First-principles data

Compound & Space group & Case & Method & Result & measured \\
\hline
Sr2Ta2O7 & Fd-3m & - & mBJ & calculated electronic band gap 2.36 eV & Sr2Ta2O7 (Cmcm): band gap = 4.6 eV (powder) \\
ScFeRh intermetallic & Imma, No. 74 & -1.5% biaxial strain in the (001) plane & PET-OMat-S (machine-learned potential) & cell volume per atom 15.2 Å³/atom & - \\
RhPt$_2$Ni intermetallic & P3m1, No. 156 & - & PBEsol & magnetic moment 0.45 μB per atom & - \\
ordered W$_{0.25}$Mo$_{0.75}$O$_3$ & - & 2D sheet, -2% biaxial strain in its plane & HSE06@PBE & calculated electronic band gap 2.79 eV & - \\